Simulation summary

At the GAM level, a WIr(110) slab [P4/mmm] (5.8 Å film) shows a density of electronic states g(E) within roughly 0.2 eV on either side of the Fermi level of 1.042 states/eV per atom. According to DFT (r2SCAN), a PtAg(010) slab [Pmmn] (4.7 Å film) has a density of electronic states g(E) within roughly 0.2 eV on either side of the Fermi level of 0.622 states/eV per atom. According to BLYP, a PtPdIn(010) slab [C2/m] (6.2 Å film) has a density of electronic states g(E) within roughly 0.2 eV on either side of the Fermi level of 0.460 states/eV per atom. At the hybrid DFT (HSE06) level, an YZrZn2(110) slab [Fm-3m] (9.6 Å film) shows a density of electronic states g(E) within roughly 0.2 eV on either side of the Fermi level of 0.695 states/eV per atom. According to hybrid DFT (HSE06), Pd2GeSi [P4mm] has a density of electronic states g(E) within roughly 0.2 eV on either side of the Fermi level of 0.202 states/eV per atom and a mean Fermi speed of 8.876 10⁵ m/s. At the TM level, MgSc2Pt2 [P4/mbm] (remark: doubtful) shows a density of electronic states g(E) within roughly 0.2 eV on either side of the Fermi level of 0.832 states/eV per atom. At the DFT (r2SCAN) level, L21 TiCu2Al shows a density of electronic states g(E) within roughly 0.2 eV on either side of the Fermi level of 0.393 states/eV per atom and a mean Fermi speed of 5.392 10⁵ m/s. At the DFT-LDA level, L12 TiRh3 shows a density of electronic states g(E) within roughly 0.2 eV on either side of the Fermi level of 0.949 states/eV per atom and a mean Fermi speed of 3.982 10⁵ m/s. According to SCAN+rVV10, a 2D form of FeTa2S6 [C2/m] (1 layer) has a density of electronic states g(E) within roughly 0.2 eV on either side of the Fermi level of 0.150 states/eV per atom, a spin polarisation of the electronic states near the Fermi level of -21.36 % and a largest single-site spin moment (m_max) of 2.365 μ_B. According to hybrid DFT (HSE06), a TaW3Mo4(010) slab [Immm] (6.7 Å film) has a density of electronic states g(E) within roughly 0.2 eV on either side of the Fermi level of 0.719 states/eV per atom. At the DFT (r2SCAN) level, a Ti3FeN(110) slab [Cmcm] (11.4 Å film) shows a density of electronic states g(E) within roughly 0.2 eV on either side of the Fermi level of 0.727 states/eV per atom. At the DFT (r2SCAN) level, an YbIn3(111) slab [Pm-3m] (5.3 Å film) (remark: doubtful) shows a density of electronic states g(E) within roughly 0.2 eV on either side of the Fermi level of 0.732 states/eV per atom. According to optB88-vdW, a V2NbTa2C5(110) slab [I4/mmm] (6.5 Å film) has a density of electronic states g(E) within roughly 0.2 eV on either side of the Fermi level of 0.502 states/eV per atom. At the WC level, TaNbWRu [F-43m] (remark: doubtful) shows a density of electronic states g(E) within roughly 0.2 eV on either side of the Fermi level of 0.465 states/eV per atom. At the r2SCAN+SOC level, a La2Au4Ag3(001) slab [Fmmm] (7.2 Å film) (remark: doubtful) shows a density of electronic states g(E) within roughly 0.2 eV on either side of the Fermi level of 0.473 states/eV per atom. According to SG4, a PdNiSn(10-10) slab [P-62m] (12.2 Å film) has a density of electronic states g(E) within roughly 0.2 eV on either side of the Fermi level of 0.454 states/eV per atom. At the hybrid DFT (HSE06) level, a Mg2Au3Ag3(100) slab [Immm] (9.6 Å film) (remark: doubtful) shows a density of electronic states g(E) within roughly 0.2 eV on either side of the Fermi level of 0.277 states/eV per atom. According to r2SCAN+SOC, the (11-20) surface of La2AgIn3 [P3m1] (7.3 Å film) has a density of electronic states g(E) within roughly 0.2 eV on either side of the Fermi level of 0.868 states/eV per atom. At the hybrid DFT (HSE06) level, Ce2Pd2Pb [P4/mbm] shows a density of electronic states g(E) within roughly 0.2 eV on either side of the Fermi level of 1.052 states/eV per atom. At the r2SCAN+SOC level, a NpTe(110) slab [Fm-3m] (6.5 Å film) shows a density of electronic states g(E) within roughly 0.2 eV on either side of the Fermi level of 0.882 states/eV per atom, a largest single-site spin moment (m_max) of 4.174 μ_B and a maximum absolute m_orb over all atomic sites of 1.581 μ_B. According to HSE03, a ScHfAg(001) slab [Pnma] (6.0 Å film) has a density of electronic states g(E) within roughly 0.2 eV on either side of the Fermi level of 1.490 states/eV per atom. According to DFT (r2SCAN), Ta3WMo2 [Cmmm] has a density of electronic states g(E) within roughly 0.2 eV on either side of the Fermi level of 0.719 states/eV per atom. At the DFT (r2SCAN) level, the (100) surface of Pd5Se [C2/m] (11.5 Å film) shows a density of electronic states g(E) within roughly 0.2 eV on either side of the Fermi level of 0.782 states/eV per atom. According to hybrid DFT (HSE06), LaPdGe2Si [I4mm] has a density of electronic states g(E) within roughly 0.2 eV on either side of the Fermi level of 0.214 states/eV per atom. At the optB86b-vdW level, ThSi2-type USi2 shows a density of electronic states g(E) within roughly 0.2 eV on either side of the Fermi level of 1.770 states/eV per atom. At the DFT (r2SCAN) level, an YRhPdZn(110) slab [F-43m] (4.5 Å film) shows a density of electronic states g(E) within roughly 0.2 eV on either side of the Fermi level of 0.409 states/eV per atom. At the DFT (r2SCAN) level, a Ba5Sr4Mg(101) slab [P4/mmm] (8.6 Å film) shows a density of electronic states g(E) within roughly 0.2 eV on either side of the Fermi level of 1.475 states/eV per atom. According to HSEsol, a 2D form of ZrNb2Te6 [C2/m] (2 layers) (remark: doubtful: the cells may differ in a second way, such as a distortion that only some of them made, so their differences needn't come from the stated change) has a density of electronic states g(E) within roughly 0.2 eV on either side of the Fermi level of 0.517 states/eV per atom. According to DFT (PBEsol), a Ni8Sn2Sb(001) slab [Immm] (5.5 Å film) has a density of electronic states g(E) within roughly 0.2 eV on either side of the Fermi level of 0.837 states/eV per atom. According to DFT (r2SCAN), the (010) surface of HfRuSi [Pnma] (6.1 Å film) has a density of electronic states g(E) within roughly 0.2 eV on either side of the Fermi level of 0.560 states/eV per atom. According to DFT-LDA, the (100) surface of CaPd2Sb [Pnma] (11.3 Å film) has a density of electronic states g(E) within roughly 0.2 eV on either side of the Fermi level of 0.566 states/eV per atom. At the hybrid DFT (HSE06) level, the (11-20) surface of Ta4CN3 [P-6m2] (5.9 Å film) (remark: doubtful) shows a density of electronic states g(E) within roughly 0.2 eV on either side of the Fermi level of 0.386 states/eV per atom.